HSE06 on r²SCAN geometries gives a Ga atom (bonded to 5 O at 1.83 to 2.05 Å) in amorphous gallium zinc oxide with an atomic Ga:Zn ratio of 5:1 (melt-quench model no. 4, without defects) (remark: such values missed their lab check; a learned potential made the glass) a ⁷¹Ga NMR quadrupolar coupling parameter C_Q of 13.9 MHz.
HSE06 on r²SCAN geometries gives a Ga atom (bonded to 5 O; 3.05 Å from the defect) at interstitial H (charge -1; as H on metal; nearest metals Zn at 1.6 Å, Ga at 1.9 Å, Ga at 2.9 Å, Ga at 2.9 Å and Ga at 3.0 Å) in amorphous gallium zinc oxide with an atomic Ga:Zn ratio of 2:1 (remark: such values missed their lab check; a learned potential made the glass; usually not the lowest form at this charge) a ⁷¹Ga NMR quadrupolar coupling parameter C_Q of -5.6 MHz.
r²SCAN predicts that a Ga atom (neighbours O at 1.86, 1.88, 1.91, 1.96 and 2.04 Å; nearest metal In at 2.99 Å; 1.99 Å from the defect) at an O vacancy (charge +2; the missing O was bonded to 2 In and 1 Ga; nearest metals Ga at 2.0 Å, In at 2.0 Å, In at 2.5 Å, In at 3.4 Å and In at 3.4 Å) in amorphous indium gallium oxide with an atomic In:Ga ratio of 2:1 (remark: such values missed their lab check; a learned potential made the glass) has a ⁷¹Ga NMR quadrupolar coupling parameter C_Q of -16.2 MHz and an EFG tensor asymmetry of 0.55.
r²SCAN gives a Ga atom (bonded to 5 O at 1.82 to 2.10 Å) in a-Ga2O3 (melt-quench model no. 8, without defects) (remark: such values missed their lab check; a learned potential made the glass) a ⁷¹Ga NMR quadrupolar coupling parameter C_Q of -15.3 MHz and an EFG tensor asymmetry of 0.87.
r²SCAN gives a Ga atom (bonded to 5 O; 3.81 Å from the defect) at interstitial H (charge -1; as H on metal; nearest metals Zn at 1.7 Å, In at 1.8 Å, In at 2.6 Å, In at 3.3 Å and Ga at 3.7 Å) in amorphous In-Ga-Zn oxide (In:Ga:Zn = 3:2:1) (remark: such values missed their lab check; a learned potential made the glass; usually not the lowest form at this charge; the sign means little, as η is near 1) a ⁷¹Ga NMR quadrupolar coupling parameter C_Q of -12.4 MHz and an EFG tensor asymmetry of 0.94.
LAK on r²SCAN geometries predicts that a Ga atom (bonded to 5 O; 3.48 Å from the defect) at interstitial H (charge -1; as H on metal; nearest metals Ga at 1.5 Å, Zn at 2.8 Å, Zn at 2.9 Å, Ga at 3.1 Å and Ga at 3.2 Å) in amorphous gallium zinc oxide with an atomic Ga:Zn ratio of 1:1 (remark: such values missed their lab check; a learned potential made the glass; usually not the lowest form at this charge) has a ⁷¹Ga NMR quadrupolar coupling parameter C_Q of -3.9 MHz.
LAK on r²SCAN geometries predicts that a Ga atom (bonded to 4 O; 3.90 Å from the defect) at interstitial H (charge -1; as a hydroxyl; nearest metals Ga at 2.6 Å, Ga at 2.6 Å, Ga at 2.8 Å, Ga at 2.8 Å and In at 3.0 Å) in amorphous In-Ga oxide (In:Ga = 1:5) (remark: such values missed their lab check; a learned potential made the glass; the structure isn't a minimum in HSE06; metals trap two of the electrons, and in HSE06 such forms are almost never as stable as charge +1; includes a lasting rearrangement of the glass; the sign means little, as η is near 1) has a ⁷¹Ga NMR quadrupolar coupling parameter C_Q of 18.7 MHz.
r²SCAN gives a Ga atom (bonded to 4 O; 3.40 Å from the defect) (the lower in coupling of 2 such) at an O vacancy holding one H (charge -1; as H on metal; the missing O was bonded to 2 In, 1 Ga and 1 Zn; nearest metals In at 2.1 Å, Zn at 2.1 Å, Ga at 2.3 Å, In at 2.9 Å and Ga at 3.4 Å) in amorphous In-Ga-Zn-O (In:Ga:Zn = 2:3:1) (remark: such values missed their lab check; a learned potential made the glass; it may ionize in a larger cell; metals trap two of the electrons, and in HSE06 such forms are almost never as stable as charge +1) a ⁷¹Ga NMR quadrupolar coupling parameter C_Q of -13.2 MHz and an EFG tensor asymmetry of 0.73.
r²SCAN gives a Ga atom (neighbours O at 1.78, 1.82 and 1.88 Å; H at 1.67 Å; nearest metal Ga at 2.93 Å; 1.67 Å from the defect) at an O vacancy holding one H (charge +1; as H on metal; the missing O was bonded to 2 Ga; nearest metals Ga at 1.8 Å, Ga at 2.0 Å, Ga at 2.7 Å, In at 3.3 Å and In at 3.6 Å) in amorphous indium gallium oxide with an atomic In:Ga ratio of 1:2 (remark: such values missed their lab check; a learned potential made the glass) a ⁷¹Ga NMR quadrupolar coupling parameter C_Q of 26.3 MHz and an EFG tensor asymmetry of 0.87.
HSE06 on r²SCAN geometries predicts that a Ga atom (bonded to 4 O; 2.92 Å from the defect) at an O vacancy (charge +2; the missing O was bonded to 2 Ga and 1 Zn; nearest metals Zn at 2.1 Å, Ga at 2.4 Å, Zn at 2.9 Å, Ga at 2.9 Å and In at 3.1 Å) in a-InGaZnO4 (remark: such values missed their lab check; a learned potential made the glass) has a ⁷¹Ga NMR quadrupolar coupling parameter C_Q of 19.1 MHz.
HSE06 on r²SCAN geometries predicts that a Ga atom (bonded to 5 O at 1.85 to 2.16 Å) in amorphous In-Ga-Zn oxide (In:Ga:Zn = 1:4:1) (defect-free, quenched sample 3) (remark: such values missed their lab check; a learned potential made the glass) has a ⁷¹Ga NMR quadrupolar coupling parameter C_Q of -13.7 MHz.
LAK on r²SCAN geometries predicts that a Ga atom (bonded to 5 O; 3.02 Å from the defect) at an O vacancy (charge +2; the missing O was bonded to 2 In and 1 Zn; nearest metals Zn at 2.2 Å, In at 2.3 Å, In at 2.9 Å, Ga at 3.0 Å and In at 3.6 Å) in amorphous In-Ga-Zn oxide (In:Ga:Zn = 10:1:1) (remark: such values missed their lab check; a learned potential made the glass) has a ⁷¹Ga NMR quadrupolar coupling parameter C_Q of -9.7 MHz.
HSE06 on r²SCAN geometries predicts that a Ga atom (bonded to 4 O at 1.81 to 1.94 Å) in amorphous gallium zinc oxide with an atomic Ga:Zn ratio of 1:5 (melt-quench model no. 4, without defects) (remark: such values missed their lab check; a learned potential made the glass) has a ⁷¹Ga NMR quadrupolar coupling parameter C_Q of 22.0 MHz.
r²SCAN predicts that a Ga atom (neighbours O at 1.86, 1.87 and 1.90 Å; H at 1.57 Å; nearest metal Zn at 2.99 Å; 1.57 Å from the defect) at an O vacancy holding two H (charge +2; as one H on metal and a hydroxyl; the missing O was bonded to 2 Ga and 1 Zn; nearest metals Ga at 1.6 Å, Zn at 2.7 Å, Ga at 2.8 Å, Ga at 2.8 Å and Ga at 3.1 Å) in amorphous In-Ga-Zn-O (In:Ga:Zn = 1:2:1) (remark: such values missed their lab check; a learned potential made the glass) has a ⁷¹Ga NMR quadrupolar coupling parameter C_Q of 27.8 MHz and an EFG tensor asymmetry of 0.76.
HSE06 on r²SCAN geometries predicts that a Ga atom (bonded to 5 O; to 6 O without the defect; 2.10 Å from the defect) at an O vacancy (charge 0; the missing O was bonded to 3 In and 1 Ga; nearest metals In at 1.8 Å, In at 2.0 Å, Ga at 2.1 Å, In at 2.7 Å and Ga at 3.7 Å) in amorphous indium gallium oxide with an atomic In:Ga ratio of 3:1 (remark: such values missed their lab check; a learned potential made the glass; it may ionize in a larger cell) has a ⁷¹Ga NMR quadrupolar coupling parameter C_Q of 13.8 MHz.